Computed values

Q: What does r²SCAN give for the (210) surface of HfNi4As2 (space group P42/mnm) (no spin)?
A: The WF is 4.35 eV.

Q: What does HSE06 give for SrBPO5 (space group P3121)?
A: The heat of formation is -2.81 eV per atom.

Q: What does r2SCAN+U+rVV10 give for Na3VO4 (space group Pmn21) (no spin)?
A: The heat of formation is -2.26 eV per atom.
Experiment gives Na3VO4 (phase not stated) a formation enthalpy of -420 kcal/mol (298 K).

Q: What does r²SCAN give for rhombohedral Fe17Y2?
A: The density is 7.16 g/cm³, the ΔE vs. competing phases is 12 meV/atom, the cohesive energy is 4.61 eV per atom and the DOS at the Fermi level is 0.49 per eV per atom.
Experimentally, Fe17Y2 (Th2Ni17 type, P63/mmc) has a density of 7.266 g/cm³ (X-ray density).